r2SCAN+rVV10 shifted to the HSE06 gap predicts that PbAc$_2$Br$_8$ (C2/m, no. 12) has a n(589 nm) at 40° from c of 2.00, a refractive index for 589 nm light polarised at an angle of 39° to the a-axis of 2.12 and a RI at 589 nm (along b) of 2.13.
r2SCAN shifted to the HSE06 gap predicts that Cs$_2$NaRh$_3$F$_{12}$ (R$\bar{3}$m, no. 166) has a threshold energy for direct absorption of 1 per micrometer of 3.40 eV, a calculated onset energy in excess of the band gap E$_g$ of 0.03 eV, a threshold energy for direct absorption of 10 per micrometer of 4.10 eV, a direct optical absorption coefficient α at λ = 589 nm of 0.00 per μm and an ideal solar cell efficiency for a 0.5 μm thick absorber with direct absorption only of 1.7 %.
r2SCAN meta-GGA predicts that MgAg$_4$Sb (C2/m, no. 12) has a mean atoms-in-molecules (AIM) charge on Mg of 1.56 e, a mean atoms-in-molecules (AIM) charge on Ag of -0.31 e and a mean atoms-in-molecules (AIM) charge on Sb of -0.33 e.
HSE06+SOC predicts that CuIn$_3$As$_2$Se$_2$ (P$\bar{4}$m2, no. 115) has a conduction-band effective mass of 0.05 m_0.
r2SCAN meta-GGA predicts that Zr$_3$NiIr$_2$ZnAl$_2$ (Amm2, no. 38) has a bulk elastic modulus of 164 GPa.
r2SCAN+rVV10 gives Na$_3$ThPu$_2$Se$_6$ (C2/m, no. 12) an average Bader volume of Na of 9.7 Å³, an average Bader volume of Th of 22.1 Å³, an average Bader volume of Pu of 22.4 Å³ and an average Bader volume of Se of 37.6 Å³.
r2SCAN meta-GGA gives Y$_3$PdSn$_3$Ge$_2$ (P$\bar{6}$2m, no. 189) a reflectivity for light of wavelength 450 nm of 52 %, a reflectivity for light of wavelength 550 nm of 57 %, a reflectivity for light of wavelength 633 nm of 57 % and a reflectivity for light of wavelength 650 nm of 56 %.
r2SCAN+U predicts that CsFe2F6 (Pnma) has a second-order elastic constant C$_{11}$ of 65.6 GPa, a second-order elastic constant C$_{12}$ of 22.0 GPa, a second-order elastic constant C$_{13}$ of 16.4 GPa, a second-order elastic constant C$_{22}$ of 107 GPa, a second-order elastic constant C$_{23}$ of 29.4 GPa and a second-order elastic constant C$_{33}$ of 70.8 GPa.